crystal  space group  case  theory  remark  work function [eV]  measured
Ta2BP  R-3m  (11-20) surface, 10.0 Å film  revPBE  -  4.2  -
Si2CGe  P-4m2  (100) surface, 8.7 Å film  optB88-vdW  -  4.5  -
W  -  (111) film, about 7 Å thick, with Nb for the outermost W  DFT (PBE)  -  3.4  -
In2AlNSb2(100) slab  I-4m2  slab thickness = 4.1 Å  DFT (PBEsol)  -  4.4  -
rock-salt niobium carbide(001) slab  Fm-3m  slab thickness = 13.4 Å  r2SCAN meta-GGA  -  3.7  NbC (Fm-3m): work function = 3.8 eV
NiCdSn2(10-10) slab  P-3m1  slab thickness = 11.0 Å  DFT (PBEsol)  -  4.3  -
MnFe2Si(110) slab  Fm-3m  slab thickness = 7.7 Å  DFT-LDA  -  5.1  -
RuRh5  C2/m  (100) surface, 22.7 Å film  DFT (PBEsol)  -  5.1  -
La3Mg  -  (111)-oriented slab, ~12 Å thick, outermost La replaced by Y  DFT (PBE)  -  3.3  -
BaSi (barium monosilicide)  Cmcm  (001) facet, slab thickness = 6.1 Å  PBE+D3(BJ)  -  2.6  -
InAlNSb(11-20) slab  R3m  slab thickness = 5.9 Å  DFT (PBE)  doubtful  4.7  -
γ-CuTi-type TiAg(100) slab  -  slab thickness = 5.7 Å  RPBE  -  3.1  -
K (potassium)  Im-3m  (110) facet, slab thickness = 14.9 Å  r2SCAN meta-GGA  -  2.4  work function = 2.39 eV (single crystal, (110) face)
MnP-type NiSi  Pnma  (110) surface, 5.6 Å film  vdW-DF2  -  4.7  NiSi (Pnma): work function = 4.84 eV (approximate value)
MnSe (manganese selenide)  P63/mmc  (10-10) facet, slab thickness = 9.8 Å  DFT (PBEsol)  not the ground state  4.8  -
Cu2HfP2(0001) slab  P-3m1  slab thickness = 18.3 Å  r2SCAN meta-GGA  -  4.4  -
HfTiVN3  P3m1  (11-20) surface, 9.2 Å film  DFT (PBE)  doubtful  3.3  -
Ni4As3Bi(100) slab  Imm2  slab thickness = 7.3 Å  DFT (PBEsol)  -  4.8  -
MoP  P-6m2  (11-20) surface, 6.4 Å film  DFT (PBEsol)  -  4.6  -
HfIrSi2(100) slab  Pmn21  slab thickness = 12.1 Å  DFT (PBEsol)  -  4.5  -
TaSiC2(11-20) slab  R3m  slab thickness = 9.6 Å  rev-vdW-DF2  -  4.3  -
B2AlN3(100) slab  I-4m2  slab thickness = 4.1 Å  DFT (PBE)  doubtful  5.2  -
TiPt3  -  (111)-oriented slab, ~9 Å thick  DFT (PBEsol)  -  5.3  -
CoCuAl  -  (100)-oriented slab, ~7 Å thick, outermost Al replaced by In  vdW-DF  -  4.1  -